Simulation summary

1. Si(111), with one Br on each top Si atom, etch step F(g) → F (on the site's own Si), with none of the surface's bonds parted (the first reaction of F• near the Si-Si back bond of (*Si)3SiBr), 1.15 nm² cell: RPBE//r²SCAN+rVV10 (remark: r2SCAN+rVV10 missed its lab check on barriers; a barrierless path may exist; another bond may react more easily; its electronic state is in doubt; semilocal DFT tends to lower or remove radicals' barriers; the etchant has already bound at the start; the saddle may be that of another motion) activation barrier (from the start of the path) 0.19 eV, transition-state energy (relative to the separated reactants) -1.95 eV
2. Ga vacancy with added 2 H near the interface of pseudomorphic Al0.25Ga0.75N on GaN(0001), 4.2 Å into the Al0.25Ga0.75N from interface 1, the Ga face, (0001), of GaN against Al0.25Ga0.75N: HISS (remark: one site in one model; not checked against measurements) binding energy (positive if bound) relative to 2 free H atoms (charge 0 before and after) 9.82 eV, binding energy (positive if bound) relative to 2 free H atoms (charge -1 before and after) 9.87 eV, binding energy (positive if bound) relative to 2 free H atoms (Fermi level at mid-gap of GaN) 9.87 eV, binding energy (positive if bound) relative to 2 free H atoms (Fermi level at the CBM of GaN) 6.63 eV
3. macedonite (lead titanate), bromine-on-oxygen substitution, on the 1b site with 1 Ti neighbours at a mean 1.76 Å, with the pure elements as reservoirs: rev-vdW-DF2 with HSE06 band edges (remark: not checked against measurements) formation energy with Fermi level in mid gap 3.21 eV, most stable charge with Fermi level in mid gap 1 e
4. H interstitial in amorphous In-W-O (In:W = 14:1), mean over 9 sites with 2 In around the site: DFT-HSE06 (remark: a learned potential made the glass; not checked against measurements; in r2SCAN it would probably ionise first at most sites) lowest single-hop barrier (charge -1, H moves among the metals) 1.00 eV
5. reaction IrF6(g) + Zn(C2H5)2(g) → Ir(s) + Zn(g) + 2 C2H2(g) + 6 HF(g): ωB97M-V with measured sublimation enthalpies (remark: this method missed its lab check) reaction enthalpy at 298 K -1.60 eV
6. reaction MoO2(acac)2* → MoO2(acac)* + acac* on Mo(321) precovered with 9.0 NH per nm², 1.67 nm² cell, acac: acetylacetonate: rev-vdW-DF2 (remark: this method missed its lab check on clean surfaces' barriers; the layer rearranges into a higher form than its reference, and a lower one may exist; the barrier may be far too high, as the path may not begin at the reactant's lowest pose; the surface itself rearranges; the search may have missed a lower arrangement of the layer; only an estimate, as no saddle converged) activation barrier from the adsorbed reactant 1.30 eV
7. α-quartz SiO2 (P3221), S on O's site next to interstitial F, charge 0, spin 1/2, about C1 symmetry, nucleus: F with 1 Si at 1.60 Å, part of the defect, 4.23 Å from the atom with the most spin: DFT-HSE06 (remark: in a test radical the isotropic part was over 25% off the all-electron value) principal ¹⁹F hyperfine value (smallest in size) 0.01 MHz, principal ¹⁹F hyperfine value (middle in size) -1.60 MHz, principal ¹⁹F hyperfine value (largest in size) 4.60 MHz, core-polarization part of the isotropic ¹⁹F hyperfine coupling -0.95 MHz
8. acac(ads) + H2O(ads) → Hacac(ads) + OH(ads) on Cu(111), Hacac: acetylacetone (enol), acac: acetylacetonate: optB88-vdW//rev-vdW-DF2 (remark: the same calculation in rev-vdW-DF2 missed its lab check; a lower minimum lies just before the saddle) activation barrier from the separately adsorbed reactants 0.06 eV
9. 2H-WSe2 (P63/mmc) with Hf on 4.17% of the W sites (6.7×10²⁰ cm⁻³), bulk layered crystal, periodic array of neutral dopants, at the undoped r2SCAN+rVV10 lattice, no spin-orbit coupling: HSE06 on r²SCAN+rVV10 geometries (remark: not checked against measurements; its carriers are neither clearly free nor bound; the valence band edge is ill-defined) shift on doping of the lowest level into which the valence band edge splits -0.545 eV, spectral weight of the lowest level into which the valence band edge splits 17 %, shift on doping of the second-lowest level into which the valence band edge splits 0.226 eV, spectral weight of the second-lowest level into which the valence band edge splits 81 %
10. TiRu (#221), vacancy-assisted lanthanum migration, on Ti's site, paired with a vacancy of Ti: DFT-r2SCAN Bader charge of La (at the transition state) 0.93 e, magnetic moment of La (at the transition state) 0 μB, relaxation volume (at the transition state) 12.3 Å³, shortest La-Ru distance (at the transition state) 2.71 Å, shortest La-Ti distance (at the transition state) 3.16 Å
11. tantalum (Ta) (#136), palladium interstitial migration: PBEsol on r²SCAN geometries (remark: not checked against measurements; activation energies built on it missed their lab check) migration barrier (in all three dimensions) 1.10 eV
12. amorphous indium zinc oxide with an atomic In:Zn ratio of 1:3, O atom (bonded to 2 In and 2 Zn; to 1 In and 2 Zn without the defect; 3.76 Å from the defect) at an O vacancy (charge 0; the missing O was bonded to 4 Zn; nearest metals Zn at 1.2 Å, Zn at 1.5 Å, Zn at 2.6 Å, Zn at 3.0 Å and Zn at 3.0 Å): DFT-r2SCAN (remark: not checked against measurements; a learned potential made the glass; it may ionize in a larger cell; includes a lasting rearrangement of the glass; with the core hole its sign may differ) initial-state O 1s binding-energy shift (relative to its element's mean in the defect-free film) -0.06 eV, initial-state O 1s binding-energy shift (relative to the same atom without the defect) 0.28 eV
13. gaseous Li2Pb2(OtBu)6, from the crystal with space group P21/c, 2 formula units per primitive cell: rev-vdW-DF2 dipole moment 0.00 D, mean Pb-O bond length 2.249 Å, mean Li-O bond length 1.991 Å, mean bridged Li-Li distance 2.623 Å
14. CH3CH2CH2CH on the mixed cobalt/silicon-terminated CoSi2 (110) surface: rev-vdW-DF2 (remark: this method missed its lab check) formation energy (against CH4(g) and H2(g)) 2.06 eV
15. wurtzite ZnO (P63mc), interstitial Pt, in the lowest form on its migration path: DFT-HSE06 (remark: a rival form or path lies close; not checked against measurements) relaxation volume (charge 0) 20.2 Å³
16. gaseous InCl2(NEt2), name: dichloro(diethylamido)indium: binary-encounter-Bethe (BEB) theory on G0W0 levels//ωB97X-D3(BJ) (remark: this method missed its lab check) peak total electron-impact ionization cross section 24.8 Å²